Simulation summary

Q: What does r²SCAN+rVV10 give for Cr1 Mg1 Sb1 (space group P4/nmm)?
A: The maximum local magnetic moment is 3.59 μ_B, the net magnetization is 0.00 T, the magnitude of the spin polarization at the Fermi level is 0.00 % and the ferromagnetic stabilization energy relative to the lowest competing magnetic order is -330 meV per magnetic atom.

Q: What does r²SCAN+rVV10 give for Co1 Si1 Te4 (space group P2/m)?
A: The maximum local magnetic moment is 1.44 μ_B, the net magnetization is 0.00 T, the magnitude of the spin polarization at the Fermi level is 0.00 % and the ferromagnetic stabilization energy relative to the lowest competing magnetic order is -17 meV per magnetic atom.

Q: What does r2SCAN give for GeV2S4 (space group Fd-3m)?
A: The maximum local magnetic moment is 2.13 μ_B, the net magnetization is 0.00 T and the ferromagnetic stabilization energy relative to the lowest competing magnetic order is -110 meV per magnetic atom.

Q: What does r2SCAN give for Co1 Ga3 Ti2 V4 (space group R3m)?
A: The maximum local magnetic moment is 1.65 μ_B, the net magnetization is 0.29 T and the magnitude of the spin polarization at the Fermi level is 36 %.

Q: What does r2SCAN give for Ge1 O4 Ru1 (space group P2<sub>1</sub>/c)?
A: The maximum local magnetic moment is 0.90 μ_B and the net magnetization is 0.00 T.

Task: estimate the r2SCAN result for C1 Cr3 Ga1 (space group Cmcm).
Answer: maximum local magnetic moment 2.16 μ_B, net magnetization 0.00 T and magnitude of the spin polarization at the Fermi level 0.00 %

Task: estimate the LDA result for Fe5 Pb1 Y12 (space group Immm) (remark: the magnetic order is undecided).
Answer: maximum local magnetic moment 0.47 μ_B, net magnetization 0.03 T, magnitude of the spin polarization at the Fermi level 16 % and ferromagnetic stabilization energy relative to the lowest competing magnetic order 2 meV per magnetic atom

Q: What does r²SCAN+rVV10 give for Mg2 Se5 Ti2 (space group P-3) (remark: the magnetic order is undecided)?
A: The maximum local magnetic moment is 0.81 μ_B, the net magnetization is 0.04 T and the magnitude of the spin polarization at the Fermi level is 84 %.

Task: estimate the r²SCAN+U result for CuB2O4 (space group R-3) (remark: the magnetic order is undecided).
Answer: maximum local magnetic moment 0.72 μ_B, net magnetization 0.00 T and ferromagnetic stabilization energy relative to the lowest competing magnetic order 0.0 meV per magnetic atom

Task: estimate the r2SCAN result for Ga3 Mg4 Mn3 (space group R3).
Answer: maximum local magnetic moment 3.76 μ_B, net magnetization 0.19 T, magnitude of the spin polarization at the Fermi level 21 % and ferromagnetic stabilization energy relative to the lowest competing magnetic order -72.6 meV per magnetic atom

Task: estimate the r²SCAN+U result for Ag1 Fe1 O4 Si1 (space group I-4).
Answer: maximum local magnetic moment 3.81 μ_B, net magnetization 0.00 T and ferromagnetic stabilization energy relative to the lowest competing magnetic order -6 meV per magnetic atom

Task: estimate the r²SCAN+U result for Ni2In2O5 (space group P-1) (remark: the magnetic order is undecided).
Answer: maximum local magnetic moment 1.71 μ_B, net magnetization 0.11 T and ferromagnetic stabilization energy relative to the lowest competing magnetic order -27 meV per magnetic atom